Compound & Symmetry & Functional & Result \\
\hline
barium aluminum fluoride BaAlF5 & #14 & r²SCAN & minimum Al–F interatomic distance 1.76 angstrom; minimum Ba–F interatomic distance 2.60 angstrom \\
thallium mercury aluminum fluoride TlHgAlF6 & #74 & r²SCAN & minimum Al–F interatomic distance 1.79 angstrom; minimum Hg–F interatomic distance 2.19 angstrom; minimum Tl–F interatomic distance 2.94 angstrom \\
intermetallic Ti2Nb3Cu2 & #12 & r²SCAN & distance between nearest copper atoms 2.61 angstrom; minimum Ti–Cu interatomic distance 2.63 angstrom; minimum Nb–Cu interatomic distance 2.64 angstrom; distance between nearest niobium atoms 2.74 angstrom \\
Y5SiS5 & #12 & r²SCAN & minimum Y–S interatomic distance 2.72 angstrom; minimum Y–Si interatomic distance 2.78 angstrom \\
La4SiSbN & #63 & r2SCAN+rVV10 & minimum La–N interatomic distance 2.39 angstrom; minimum La–Si interatomic distance 3.12 angstrom; minimum La–Sb interatomic distance 3.32 angstrom \\
Y2PtAu & Amm2 & r²SCAN & minimum Y–Pt interatomic distance 2.91 angstrom; minimum Pt–Au interatomic distance 2.94 angstrom; minimum Y–Au interatomic distance 2.94 angstrom \\
NaNi(SO4)2 & #147 & r2SCAN+U & minimum S–O interatomic distance 1.45 angstrom; minimum Ni–O interatomic distance 1.98 angstrom; minimum Na–O interatomic distance 2.77 angstrom \\
NASICON-type MgTi4(PO4)6 & - & r²SCAN & minimum P–O interatomic distance 1.51 angstrom; minimum Ti–O interatomic distance 1.86 angstrom; minimum Mg–O interatomic distance 2.15 angstrom \\
Y2Co(SO4)2(TeO3)2 & #2 & r2SCAN+U & minimum S–O interatomic distance 1.48 angstrom; minimum Te–O interatomic distance 1.88 angstrom; minimum Co–O interatomic distance 2.06 angstrom; minimum Y–O interatomic distance 2.25 angstrom \\
Ra2Cu3O4Cl2 & #139 & r2SCAN+U & minimum Cu–O interatomic distance 1.93 angstrom; minimum Ra–O interatomic distance 2.85 angstrom; minimum Ra–Cl interatomic distance 3.25 angstrom \\
rubidium copper iron chloride RbCuFe2Cl8 & #12 & r2SCAN+U+rVV10 & minimum Fe–Cl interatomic distance 2.21 angstrom; minimum Cu–Cl interatomic distance 2.37 angstrom; minimum Rb–Cl interatomic distance 3.29 angstrom \\
francium potassium tantalum telluride FrK2TaTe4 & #121 & r2SCAN+rVV10 & minimum Ta–Te interatomic distance 2.62 angstrom; minimum K–Te interatomic distance 3.46 angstrom; minimum Fr–Te interatomic distance 3.80 angstrom \\
lanthanum copper selenide La6CuSe5 & #12 & r2SCAN+rVV10 & minimum La–Cu interatomic distance 3.00 angstrom; minimum La–Se interatomic distance 3.04 angstrom \\
Y2H2S & #164 & r²SCAN & minimum Y–H interatomic distance 2.21 angstrom; minimum Y–S interatomic distance 2.78 angstrom \\
intermetallic YPt2Cu2 & #139 & r²SCAN & minimum Pt–Cu interatomic distance 2.54 angstrom; minimum Y–Pt interatomic distance 2.97 angstrom \\
K2Hg(BrO3)2(NO3)2 & #58 & r²SCAN & minimum N–O interatomic distance 1.24 angstrom; minimum Br–O interatomic distance 1.64 angstrom; minimum Hg–O interatomic distance 2.42 angstrom; minimum K–O interatomic distance 2.75 angstrom \\